DFT results

cubic BN (F-43m) with Ge on 6.25% of the N sites (5.3×10²¹ cm⁻³), periodic array of neutral dopants, at the undoped r2SCAN lattice, site symmetry -43m, no spin-orbit coupling / TASK on r2SCAN geometries (remark: not checked against measurements; another form is close in energy, and other methods may prefer it; its carriers are neither clearly free nor bound; the valence band edge is ill-defined) / calculated mean position of the second-lowest minority-spin-channel impurity band within the gap with respect to the valence-band top: 2.15 eV / calculated E$_{min}$ − E$_{VBM}$ of the second-lowest minority-spin in-gap impurity band: 1.69 eV / calculated top edge of the second-lowest spin-minority impurity band in the band gap relative to the valence band maximum: 2.62 eV / band filling of the second-lowest minority-channel impurity band inside the gap: 53 % / Ge weight of the second-lowest minority-spin in-gap impurity band: 35 % / weight of the second-lowest minority-spin in-gap impurity band on the atoms neighboring Ge: 27 %
Cd-doped 3C-SiC (F-43m) with 6.25% of the Si sites substituted (3.0×10²¹ cm⁻³), periodic array of neutral dopants, at the undoped r2SCAN lattice, no spin-orbit coupling / LAK on r2SCAN geometries (remark: not checked against measurements; its carriers are neither clearly free nor bound; the valence band edge is ill-defined) / calculated mean position of the second-lowest minority-spin-channel impurity band within the gap with respect to the valence-band top: 0.76 eV / calculated E$_{min}$ − E$_{VBM}$ of the second-lowest minority-spin in-gap impurity band: 0.61 eV / calculated top edge of the second-lowest spin-minority impurity band in the band gap relative to the valence band maximum: 0.96 eV / band filling of the second-lowest minority-channel impurity band inside the gap: 5 % / Cd weight of the second-lowest minority-spin in-gap impurity band: 19 % / weight of the second-lowest minority-spin in-gap impurity band on the atoms neighboring Cd: 41 %
InAlP$_{2}$:C (P-4m2, [C] = 6.8×10²⁰ cm⁻³, 6.25% of Al sites), ordered alloy, periodic array of neutral dopants, at the undoped r2SCAN lattice, site symmetry m, no spin-orbit coupling / TASK on r2SCAN geometries (remark: not checked against measurements; another form is close in energy, and other methods may prefer it) / calculated mean position of the second-lowest minority-spin-channel impurity band within the gap with respect to the valence-band top: 2.38 eV / calculated E$_{min}$ − E$_{VBM}$ of the second-lowest minority-spin in-gap impurity band: 2.19 eV / calculated top edge of the second-lowest spin-minority impurity band in the band gap relative to the valence band maximum: 2.47 eV / band filling of the second-lowest minority-channel impurity band inside the gap: 0.0 % / C weight of the second-lowest minority-spin in-gap impurity band: 14 % / weight of the second-lowest minority-spin in-gap impurity band on the atoms neighboring C: 27 %
SiC (polytype 4H, P63mc) with 7.6×10²⁰ cm⁻³ of Mg impurities at 1.56% occupancy of the C sublattice, periodic array of neutral dopants, site beside 4 Si (hexagonal), at the undoped r2SCAN lattice, site symmetry m, no spin-orbit coupling / r2SCAN meta-GGA (remark: not checked against measurements; another form is close in energy, and other methods may prefer it) / calculated mean position of the second-lowest minority-spin-channel impurity band within the gap with respect to the valence-band top: 2.28 eV / calculated E$_{min}$ − E$_{VBM}$ of the second-lowest minority-spin in-gap impurity band: 2.20 eV / calculated top edge of the second-lowest spin-minority impurity band in the band gap relative to the valence band maximum: 2.33 eV / band filling of the second-lowest minority-channel impurity band inside the gap: 0.0 % / Mg weight of the second-lowest minority-spin in-gap impurity band: 7 % / weight of the second-lowest minority-spin in-gap impurity band on the atoms neighboring Mg: 40 %